Computed values

* Pd₂CaBa₃O₆ in C2, #5: DFT-PBEsol energy of mixing ΔE_mix (reference states: Ba₂PdO₃ and Ca₂PdO₃, both in space group Immm) 21.34 meV per atom